Simulation summary

According to LAK on r2SCAN geometries, an O atom (bonded to 2 Ga and 1 Zn; 2.90 Å from the defect) at an O vacancy holding two H (charge 0; as two H on metals; the missing O was bonded to 2 Ga and 1 Zn; nearest metals Zn at 1.7 Å, Ga at 2.0 Å, Ga at 2.7 Å, Zn at 2.8 Å and Zn at 3.5 Å) in reduced-density amorphous InGaZnO4 (ρ = 5.24 g cm⁻³) (remark: such values missed their lab check; a learned potential made the glass; includes a lasting rearrangement of the glass) has a ¹⁷O quadrupole coupling constant (C_Q) of -4.70 MHz.